Calculated properties

otherwise H-saturated Si(110) surface, band of the Si-H stretch of SiH bonded to Ge and two Si (one mode per cell) at the reacting site after the step SiH2Cl2(g) → SiHCl2* + H* (at two bonded surface atoms (bare Ge and bare Ge)), 1.3 nm² surface cell
functional: r2SCAN+rVV10
remark: the product may have lower forms
mean length of the stretching bonds: 1.492 Å
Cartesian force constant between the bond's two atoms (along the bond): 16.1 eV/Å²

α-cristobalite SiO2(101) with 4.9 single silanols per nm², band of the O-H stretch of OH bonded to Si (3 modes per cell) at the reacting site before the step O-H* + HfCl4 → O-HfCl3* + HCl, 1.6 nm² cell
functional: r2SCAN+rVV10
mean length of the stretching bonds: 0.964 Å
Cartesian force constant between the bond's two atoms (along the bond): 48.9 eV/Å²

β-Si3N4(0001) with 6.0 NH2 and 6.0 NH per nm², band of the antisymmetric C-H stretch of CH3 bonded to N (the highest in wavenumber of 3 such; one mode per cell) at the reacting site after the step N-H* + HfCp(NMe2)3 → N-Hf(C5H5)(NMe2)2* + HNMe2, 1.5 nm² cell
functional: rev-vdW-DF2
remark: the product may have lower forms
mean length of the stretching bonds: 1.100 Å

Al2O3(0001) (α phase, bare surface), band of the Al-O stretch of O bonded to two Al and Hf (mixed with the skeletal bend at Al bonded to six O; one mode per cell) at the reacting site after the step HfCl4 → HfCl3* + Cl*, 1.4 nm² surface cell
functional: r2SCAN+rVV10
remark: the product may have lower forms
mean length of the stretching bonds: 1.784 Å
Cartesian force constant between the bond's two atoms (along the bond): 12.7 eV/Å²

hydroxylated m-HfO2(-111) surface (OH coverage: 2.3 nm⁻² terminal, 2.3 nm⁻² bridging), band of the symmetric C-H stretch of CH3 bonded to O (3 modes per cell) at the reacting site after the step O-H* + Hf(OMe)4 → O-Hf(OMe)3* + MeOH, 1.3 nm² surface cell
functional: rev-vdW-DF2
remark: the product may have lower forms
mean length of the stretching bonds: 1.103 Å